Calculated properties

- Ag4InGe (P-6m2): PBE average volume per atom 19.2 Å^3/atom
- A-type Y2O3 (P-3m1), -2% biaxial strain in the (10-10) plane: PBEsol ΔE vs. the undeformed cell 4.999 meV/atom, mean biaxial stress (tension positive) -2.869 GPa
- K3SbS4 (I-43m): LAK CBM effective mass 0.60 m0
- ordered Hf0.25Ti0.75Si0.5Ge0.5 (Pm), -2.4% uniaxial strain parallel to [100]: PET-OMAD-S (machine-learned potential) ΔE vs. the undeformed cell 7.058 meV/atom, uniaxial normal stress (compression negative) -6.111 GPa
- Al2SbAs (R3m), -2.4% biaxial strain in the (0001) plane: PBE ΔE vs. the undeformed cell 12.57 meV/atom, mean biaxial stress (tension positive) -3.216 GPa
- TiPO4 (Cmcm), biaxially strained by -1% in the (010) plane: PBEsol computed band gap Eg 0.00 eV
- Cd2HfSnO6 (R3): SevenNet-0 (machine-learned potential) GH 67.33 GPa, E_Hill 176.2 GPa, C11 271.3 GPa, C12 132.6 GPa, C13 104.5 GPa, C33 187.7 GPa
- Pb2ZrNbO6 (P4mm), -1.2% biaxial strain in the (001) plane: r2SCAN lattice constant a 5.732 Å, unit-cell edge length c 4.291 Å, crystal density 8.179 g/cm³, average nearest-neighbor distance ⟨dNN⟩ 2.081 Å, shortest Pb nearest-neighbour distance 2.538 Å, longest Pb–X distance (X = first-shell neighbor) 2.538 Å
- WS2, sheet: LAK valence band maximum below the vacuum level 5.87 eV
- Zn2Bi (P6/mmm): PBE average volume per atom 21.9 Å^3/atom
- GeSb2Se4 (I-4m2), at a pressure of 3 GPa: r2SCAN+rVV10 computed band gap Eg 0.00 eV
- In2AlAs3 (Cm), ordered Cm structure: PBEsol (remark: doubtful: it includes the strain energy of another functional's geometry) energy per atom referenced to the Imm2 atomic arrangement 6.349 meV/atom